First-principles data

The (100) facet of FeRu$_{3}$Sc$_{4}$ in I4/mmm, No. 139 (slab thickness = 11.2 Å) was studied in PBEsol (remark: doubtful), where its spin polarisation near the Fermi level equals -41.42 %. Within WC, FePt3 in P63/mmc (remark: doubtful) is found to have a spin polarisation near the Fermi level of -23.66 %. TaMn2Ge in P4/mmm was studied in r2SCAN (remark: doubtful: the average over energy may be far from the value at the Fermi level itself, and can even change the other way), where its spin polarisation near the Fermi level equals -75.00 %. Within r2SCAN, cobalt incorporated on the copper sublattice (CoCu) (site 1 of 2) in Ba$_{2}$Cu$_{4}$O$_{8}$Y (Y124) (Co doping level: 12.5%) is found to have a spin polarisation near the Fermi level of -13.48 % and a largest spin moment on one atom of 1.749 μB. Within PBEsol, the (10$\bar{1}$0) facet of CoW in R$\bar{3}$m, No. 166 (slab thickness = 6.2 Å) (remark: doubtful: the cells may be in different spin or electronic states, so their differences needn't come from the stated change) is found to have a spin polarisation near the Fermi level of -11.08 %. Within r2SCAN, a neutral Al vacancy in V3Mn2Al2 in R-3m (28-atom cell) (remark: doubtful: the cells may be in different spin or electronic states, so their differences needn't come from the stated change) is found to have a spin polarisation near the Fermi level of 22.06 % and a net spin moment of the cell of 8.915 μB. Within r2SCAN, the (001) facet of Cr$_{5}$MnTa$_{6}$ in Immm, No. 71 (slab thickness = 6.5 Å) (remark: doubtful) is found to have a spin polarisation near the Fermi level of -45.70 %. Within PBEsol, the (110) facet of CoFe$_{3}$Ni in P4mm, No. 99 (slab thickness = 3.5 Å) (remark: doubtful) is found to have a spin polarisation near the Fermi level of -69.12 %. Within HSE06, Ga substituting for B in LaMn2BSi2 in P4/mmm (1 in 4) (remark: doubtful: the cells may be in different spin or electronic states, so their differences needn't come from the stated change) is found to have a spin polarisation near the Fermi level of 8.03 %, a net spin moment of the cell of 23.55 μB and a largest spin moment on one atom of 3.360 μB. Manganese incorporated on the molybdenum sublattice (MnMo) in cubic perovskite BaMoO$_{3}$ in Pm$\bar{3}$m, No. 221 (sublattice concentration 1/8) was studied in r²SCAN+rVV10 (remark: doubtful), where its spin polarisation near the Fermi level equals -1.72 %. Cl$_{6}$CsMnV in P312, No. 149 was studied in r2SCAN, where its spin polarisation near the Fermi level equals 100 % and its largest spin moment on one atom equals 4.525 μB. Within PBEsol, cobalt incorporated on the copper sublattice (CoCu) (site 1 of 2) in Cu$_{2}$NiPt in I$\bar{4}$m2, No. 119 (Co doping level: 10%) is found to have a spin polarisation near the Fermi level of -30.58 %, a net spin moment of the cell of 4.501 μB and a largest spin moment on one atom of 1.790 μB. Within MS-PBEl, Ti substituting for V in Rb2LiVF6 in Fm-3m (1 in 4) is found to have a spin polarisation near the Fermi level of 91.36 %, a net spin moment of the cell of 7 μB and a largest spin moment on one atom of 2.078 μB. Within HSE06, ruthenium incorporated on the rhodium sublattice (RuRh) (site 1 of 2) in Al$_{2}$CoCrRh$_{2}$Ti$_{2}$ in P$\bar{4}$m2, No. 115 (sublattice concentration 1/8) (remark: doubtful: the average over energy may be far from the value at the Fermi level itself, and can even change the other way) is found to have a spin polarisation near the Fermi level of 87.15 %. Iron incorporated on the aluminum sublattice (FeAl) in gamma-AlTi in P4/mmm, No. 123 (Fe doping level: 25%) was studied in HSE12, where its spin polarisation near the Fermi level equals 10.72 %, its net spin moment of the cell equals 1.047 μB and its largest spin moment on one atom equals 3.295 μB. Within PBEsol, Pt substituting for Ru in NbRuCoAg in Pmmm (12.5% Pt) (remark: doubtful: the average over energy may be far from the value at the Fermi level itself, and can even change the other way) is found to have a spin polarisation near the Fermi level of -37.53 %. Within SOGGA11, Hf$_{2}$MnO$_{3}$ in P$\bar{6}$2c, No. 190 (remark: doubtful) is found to have a spin polarisation near the Fermi level of 49.18 %. The (100) surface of CeCoGe in P4/nmm (4.1 Å film) was studied in PBEsol, where its spin polarisation near the Fermi level equals 59.64 % and its largest spin moment on one atom equals 0.306 μB. The (110) facet of HfMn$_{3}$Ta$_{2}$ in P4/mmm, No. 123 (slab thickness = 8.6 Å) was studied in r2SCAN, where its spin polarisation near the Fermi level equals -49.53 % and its largest spin moment on one atom equals 3.051 μB. Within HSE06, P substituting for O in cubic perovskite SrFeO3 in Pm-3m (1 in 24) (remark: doubtful) is found to have a spin polarisation near the Fermi level of 15.23 %. The (101) facet of Co$_{2}$Se$_{2}$Tl in I4/mmm, No. 139 (slab thickness = 3.6 Å) was studied in PBEsol (remark: doubtful), where its spin polarisation near the Fermi level equals -20.03 % and its largest spin moment on one atom equals 0.517 μB. The (100) surface of Fe5Ga in C2/m (3.4 Å film) was studied in PBEsol (remark: doubtful), where its spin polarisation near the Fermi level equals -50.57 %. The (001) surface of Ir3Co4 in P-1 (11.6 Å film) was studied in HSE06 (remark: doubtful: the cells may be in different spin or electronic states, so their differences needn't come from the stated change), where its spin polarisation near the Fermi level equals -17.10 % and its largest spin moment on one atom equals 2.346 μB. Within HSE06, Co$_{4}$Ga$_{5}$Rh in P4/mmm, No. 123 (remark: doubtful) is found to have a spin polarisation near the Fermi level of -16.52 %.